DFT results

- FeZrP [Pnma]: GGA-PBE formation energy from the elements -1.09 eV/atom
- PdNiMn2 [P4/mmm]: GGA-PBE ρ_calc 8.65 g cm⁻³, ΔE vs. competing phases 38 meV per atom, energy of cohesion 4.25 eV/atom, density of states at the Fermi level 0.17 per eV per atom
- KNbF6 [Fm-3m]: GGA-PBE calculated direct gap Eg^dir 5.62 eV
- CsNaFe2S4 [P21]: r²SCAN magnetic moment per atom 0.00 μB/atom
- BeLi2C [P63/mmc]: r²SCAN formation energy from the elements -0.03 eV/atom
- Ti2LaRbO6 [Pmm2]: r²SCAN ΔE vs. competing phases 5 meV per atom
- NbTaRb2O6 [R3m]: r2SCANh magnetic moment per atom 0.00 μB/atom
- HoRu2Ge2 [I4/mmm]: GGA-PBE atomic volume 17.8 Å3/atom
- Cs2GeBr4 [I4/mmm]: HSEsol calculated direct gap Eg^dir 1.59 eV, ρ_calc 4.15 g cm⁻³, ΔE vs. competing phases 1 meV per atom
- Sn2Ga3Ni5 [Cmcm]: r²SCAN atomic volume 14.1 Å3/atom
- CrSr2O3 [Imm2]: r2SCAN+U min(E_non-FM) − EFM -232 meV per magnetic atom
- Ir5Os7 [R-3]: r²SCAN G-modulus 247 GPa, modulus of elasticity 617 GPa
- VLiF6 [C2/m]: HSE06 calculated direct gap Eg^dir 4.89 eV
- ZnMg2N2 [P3m1]: HSE06 magnetic moment per atom 0.00 μB/atom
- HClO [P41]: r2SCAN+D4 atomic volume 19.6 Å3/atom
- AuNiF4 [P-1]: r2SCAN+U atomic volume 13.1 Å3/atom